DFT results

Within MACE-MPA-0 (machine-learned potential), W4Nb3 (C2/m) is found to have a lowest ω_opt(Γ) (< 0 if imaginary) of 137.1 cm-1.
LaYAl2O6 (P4/mmm) was studied in PBEsol, where its lowest ω_opt(Γ) (< 0 if imaginary) equals -75.93 cm-1 and its direction-averaged optical dielectric constant equals 4.756.
antifluorite Rb2Se (Fm-3m) (+2.4% biaxial strain in the (110) plane) was studied in r²SCAN+D3(BJ)-ATM, where its lowest ω_opt(Γ) (< 0 if imaginary) equals 74.75 cm-1, its direction-averaged optical dielectric constant equals 3.100 and its zero-frequency electronic refractive index (directional average) equals 1.761.
Measurements on unstrained Mg2TiO4 (cubic, Fd-3m) find a refractive index of 1.959 (at 589 nm). dimagnesium titanate (Mg2TiO4) (Fd-3m) (lattice parameters set to Mg2SiO4 values) was studied in PBEsol+D3(BJ), where its lowest ω_opt(Γ) (< 0 if imaginary) equals 198.8 cm-1, its direction-averaged optical dielectric constant equals 3.824, its zero-frequency electronic refractive index (directional average) equals 1.956 and its optical birefringence (extraordinary minus ordinary) equals 0.000.